First-principles data

formula	symmetry	case	method	remark	result
single added Ir atom in borophosphosilicate glass of composition B:P:Si = 3:2:14	-	charge state +2, EF at midgap, averaged over the lowest-energy site of each cell	r²SCAN+rVV10 on r²SCAN geometries	not checked against measurements; the glass is a bond-switching model	solution energy (against bulk Ir) 6.98 eV; solution energy (against a free Ir atom) -0.59 eV
Ni3Si	Pm-3m	Ir on Si's site, rich limits set by the pure elements or spontaneous vacancies, ignoring other compounds	optB86b-vdW on r²SCAN geometries	not checked against measurements	solution energy (Ni-rich, Ir from bulk Ir) 1.03 eV; solution energy (Si-rich, Ir from bulk Ir) 2.83 eV
N2TaTi	I41/amd, no. 141	point defect Bi_N, ordered alloy	RPBE on r²SCAN geometries	not checked against measurements	solution energy (against bulk Bi and N2) 11.10 eV
additional Co atom in organosilicate glass (SiCOH) with a 25% fraction of CH2 bridging groups	-	charge state +1, EF at midgap, averaged over the lowest-energy site of each cell	DFT-r2SCAN	not checked against measurements; the glass is a bond-switching model	solution energy (against bulk Co) 3.00 eV; solution energy (against a free Co atom) -1.63 eV
B atom inserted into amorphous WSi2	-	atom relaxed after insertion at the largest voids, unweighted mean over sites	PBEsol on r²SCAN geometries	not checked against measurements; a learned potential made the glass	solution energy (against bulk B) 0.32 eV
single Ga interstitial in amorphous SiO2 containing one OH group for every six Si atoms	-	charge state +3, EF at midgap, averaged over the lowest-energy site of each cell	DD-PBE0 on r²SCAN geometries	not checked against measurements; the glass is a bond-switching model	solution energy (against a free Ga atom) 0.98 eV
Mo3Si	Pm-3n, no. 223	point defect K_Mo	optB86b-vdW on r²SCAN geometries	not checked against measurements	solution energy (against bulk K and bulk Mo) 6.09 eV
NV2	P-31m, no. 162	point defect Mn_V	optB86b-vdW on r²SCAN geometries	not checked against measurements	solution energy (against bulk Mn and bulk V) 1.22 eV
CTa	Fm-3m, no. 225	point defect Pd_i	PBEsol on r²SCAN geometries	not checked against measurements; it pushes an atom of C off its site	solution energy (against bulk Pd) 8.39 eV
NTa2	P-31m, no. 162	point defect Sb_Ta	PBEsol on r²SCAN geometries	not checked against measurements	solution energy (against bulk Sb and bulk Ta) 4.28 eV
an extra Co atom in amorphous Y2Si2O7	-	charge +1, Fermi level at mid-gap, mean over cells' lowest sites	DFT-r2SCAN	not checked against measurements; a learned potential made the glass	solution energy (against bulk Co) 1.57 eV; solution energy (against a free Co atom) -3.06 eV
an extra Pt atom in amorphous Si2N2O	-	charge +1, Fermi level at mid-gap, mean over cells' lowest sites	PBEsol on r²SCAN geometries	not checked against measurements; a learned potential made the glass; the guest binds to a flaw of the glass in some cells	solution energy (against bulk Pt) 2.98 eV; solution energy (against a free Pt atom) -3.43 eV